DFT results

LiNbS3 (Cc) (under 16 GPa) was studied in PET-OMAD-S (machine-learned potential), where its volume per atom equals 15.2 Å³/atom. Mg2Cd3ZnTe6 (C222) (+1% uniaxial strain along [100]) was studied in r2SCAN meta-GGA, where its CBM effective mass equals 0.14 m₀. Within GFN1-xTB (tight binding), bulk Janus 3R-MoSSe (remark: doubtful: it relaxed to a cell whose proportions differ from the given one's by over 8%) is found to have a volume per atom of 18.8 Å³/atom. Within SevenNet-0 (machine-learned potential), GeAs2STe3 (Imm2) (remark: doubtful: it relaxed to a cell whose proportions differ from the given one's by over 8%) is found to have a volume per atom of 27.3 Å³/atom. Within DFT (PBEsol), BiNi (P6_3/mmc) (lattice parameters set to BiPd values) is found to have a magnetic moment per atom of 0.00 μB per atom. wurtzite indium arsenide (P6_3mc) (lattice parameters set to InP values) was studied in DFT (PBE), where its lowest optical-branch frequency at the BZ center (negative for an imaginary mode) equals 26.38 cm-1. ordered K0.5Na0.5Cl (P-3m1) (+1.5% isotropic strain within the (0001) plane) was studied in DFT-LDA, where its volume per atom equals 24.4 Å³/atom. Within DFT (PBEsol), Cd2Ge2N3Cl3 (R3) is found to have a volume per atom of 16.5 Å³/atom. Within MACE-MPA-0+D3(BJ) (machine-learned potential), ordered In0.5Ga0.5S0.5Se0.5 (R3m) is found to have a volume per atom of 26.2 Å³/atom. YSc2In3N6 (Cm) was studied in DFT (PBEsol), where its volume per atom equals 12.3 Å³/atom. nickel cobalt sulfide (NiCo2S4) (Fd-3m) (-0.75% isotropic strain within the (001) plane) was studied in CHGNet 0.3.0 (machine-learned potential), where its volume per atom equals 14.5 Å³/atom. LiInTi2O6 (R3) was studied in SevenNet-0 (machine-learned potential), where its ΔEf equals -2.59 eV atom⁻¹.